First-principles data

According to GGA-PBE, NaHSeO4 (sodium biselenate) [P2_1/c] has a ΔH_f of -1.07 eV/atom. Experiment gives NaHSeO4 (phase not stated) a formation enthalpy of -821.4 kJ/mol (298 K). According to GGA-PBE, CGeSiSn [P3m1] (+1.6% biaxial strain in the (0001) plane) has a strain energy per atom of 6.424 meV per atom and a mean biaxial stress (tension positive) of 3.269 GPa. At the DFT-LDA level, Cl3Cs2I3Tl2 [R3m] (-0.5% biaxial strain in the (0001) plane) shows a conduction-band effective mass of 0.22 m_0. At the GGA-PBE level, Li2NbO6Ta [R3] (at 4 GPa) shows an atomic volume of 10.6 Å3/atom. According to MACE-MPA-0 (machine-learned potential), InN (indium mononitride) (-2.25% biaxial strain in the (11-20) plane, other dimensions held) has a strain energy per atom of 13.76 meV per atom and a mean biaxial stress (tension positive) of -6.358 GPa. According to SCAN, O3PbV [Pm-3m] (on the lattice of PbSbO3) has a calculated energy gap of 0.00 eV. According to PBE+U, Eu3In4Ir4 [I-43m] has a maximum site-projected spin moment of 6.750 μ_B. According to GGA-PBEsol, O7Sc3Ta [C222_1] (+0.8% biaxial strain in the (010) plane) (remark: doubtful) has a harmonic average of the effective mass of holes over crystal directions of 1.980 m_0.